Simulation summary

L10 PtFe, 12 GPa
functional: DFT-PBEsol
lowest optical phonon at the zone centre (negative if imaginary): 186.1 cm⁻¹

TiZrZn2O6 (space group R3, no. 146)
functional: SevenNet-l3i5+D3(BJ) (machine-learned potential)
remark: without LO-TO splitting
top optical phonon: 736 cm-1

AlIn3PSb3 (space group P3m1, no. 156)
functional: optB86b-vdW
calculated band gap: 0.00 eV

Sr4N2BrI (space group R-3m, no. 166)
functional: hybrid DFT (HSE06)
energy of formation: -1.29 eV/atom

ZrHfCTe (space group P-6m2, no. 187)
functional: hybrid DFT (HSE06)
calculated band gap: 0.00 eV

SnTl2HgI4 (space group C2/m, no. 12)
functional: DFT (r2SCAN)
mean electron mass: 0.32 m_e

Al2CaS4 (space group R-3m, no. 166)
functional: PBEsol+D3(BJ)
volume: 21.0 Å³/atom

CuIrTi (space group Cmcm, no. 63), 2.5 GPa
functional: LDA (VWN)
density of states within about 0.2 eV of the Fermi level: 0.433 states/eV per atom